transition-state theory on ωB97M(2)//PBE0-D3(BJ) gives the gas-phase reaction Rh(Me-amd)(CO)2 + H2 → RhH(CO)2 + HMe-amd (Me-amd: N,N'-dimethylacetamidinato) (remark: not checked against measurements; the saddle lies below the separated products; a lower saddle may have been missed; oxidative addition wasn't searched) a lg(k′/s⁻¹) at 400 °C and 100 Pa coreactant partial pressure, pseudo-first-order of -2.3.
transition-state theory on ωB97M(2)//ωB97M-V predicts that the gas-phase reaction SrCp2 + NH3 → SrCp(NH2) + CpH (remark: not checked against measurements; the saddle lies below the separated products; the barrier from the reactants' complex may be much higher) has a lg(k′/s⁻¹) at 200 °C and 100 Pa coreactant partial pressure, pseudo-first-order of -8.3.